Calculated properties

With r2SCAN, we obtain for La2SeF4 (#136) a VB1–VB2 splitting of 0.00 eV.

Calculations on Sc3Ni5Ga6 (#59) with r2SCAN yield a Sc 3d partial density of states at the Fermi level per eV per Sc atom of 0.70, a Ni 3d partial density of states at the Fermi level per eV per Ni atom of 0.49, a Ga 4s partial density of states at the Fermi level per eV per Ga atom of 0.036 and a Ga 4p partial density of states at the Fermi level per eV per Ga atom of 0.38.

Calculations on lithium orthothioborate (#62) with r2SCAN yield an electron m* (∥ b) of 1.1 m0, an electron effective mass along c of 2.3 m0 and a me*[100] of 2.8 m0.

Calculations on La2Mg3Ag (#25) with r2SCAN yield an elastic constant C11 of 48.5 GPa, an elastic constant C12 of 22.5 GPa, an elastic constant C13 of 22.2 GPa, an elastic constant C22 of 82.3 GPa, an elastic constant C23 of 27.9 GPa and an elastic constant C33 of 82.6 GPa.